DFT results

a free-standing (010) film of 4 cation layers cut from polar orthorhombic (Pca21) HfO2, polar axis c, in-plane lattice relaxed, with areas as cut, bare by r2SCAN+rVV10 (remark: the same calculation in HSE06 missed its lab check; the k-mesh can miss a band edge) → E_vac − E_VBM(bulk) averaged over both surfaces 7.99 eV